DFT results

Task: estimate the r2SCAN+rVV10 result for Te5Zr2 (space group P2_1/m).
Answer: volume 30.8 Å³/atom

Task: estimate the r2SCAN result for BaSbTe4Zn (space group C2).
Answer: volume 37.1 Å³/atom

Task: estimate the r2SCAN result for C3Cr5Mg2 (space group R-3m).
Answer: volume 12.6 Å³/atom

Q: What does r2SCAN give for Ag3Ge2 (space group P-3m1)?
A: The volume is 19.7 Å³/atom.

Q: What does r2SCAN+rVV10 give for Sn2GeO4 (space group Pc)?
A: The volume is 15.9 Å³/atom.

Task: estimate the r2SCAN result for GeO3Sr2 (space group Pnma).
Answer: volume 16.7 Å³/atom

Q: What does r2SCAN+U give for AlF7Mn2Na6O3 (space group P3m1)?
A: The volume is 12.2 Å³/atom.

Task: estimate the r2SCAN+U result for CrMoO6Ti (space group Cmmm).
Answer: volume 10.6 Å³/atom

Task: estimate the r2SCAN result for CaCu4O3 (space group Pmmm).
Answer: volume 11.7 Å³/atom

Task: estimate the r2SCAN+rVV10 result for CuLa4OP4 (space group R-3m).
Answer: volume 23.4 Å³/atom

Q: What does r2SCAN give for Ge13Sc21Si (space group Cmme) (treated as non-magnetic)?
A: The volume is 20.0 Å³/atom.

Q: What does r2SCAN give for Cu8Ga3Ti5 (space group P4/mmm)?
A: The volume is 13.7 Å³/atom.